First-principles data

Formula; Symmetry; Theory; Result
tetragonal MoFr₃H₈; I4̄2m; r²SCAN; "electron density-of-states effective mass 1.2 m0; Nc at 300 K 3.1e+19 cm⁻³; energy difference from the first conduction band to the next with the same spin 1.07 eV; mh* (DOS) 21 m0; Nv at 300 K 2.4e+21 cm⁻³; valence-band separation Ev1 − Ev2 within the VBM spin channel 1.44 eV"
orthorhombic SiO₂ (silicon dioxide); Cmc2₁; r²SCAN; "electron density-of-states effective mass 0.60 m0; Nc at 300 K 1.2e+19 cm⁻³; energy difference between the first and second conduction bands 1.07 eV; hole mass 8.0 m0; mh* (DOS) 7.3 m0; Nv at 300 K 4.9e+20 cm⁻³"
monoclinic InCuSrTe₃; P2₁/m; r2SCAN+rVV10; "electron density-of-states effective mass 0.47 m0; Nc at 300 K 8.1e+18 cm⁻³; energy difference between the first and second conduction bands 0.61 eV; hole mass 0.61 m0; mh* (DOS) 2.7 m0; Nv at 300 K 1.1e+20 cm⁻³"
monoclinic Cd₂Cs₂Po₂S; C2/m; r2SCAN+rVV10; "electron density-of-states effective mass 0.19 m0; Nc at 300 K 2e+18 cm⁻³; energy difference between the first and second conduction bands 0.86 eV; hole mass 0.68 m0; mh* (DOS) 1.2 m0; Nv at 300 K 3.3e+19 cm⁻³"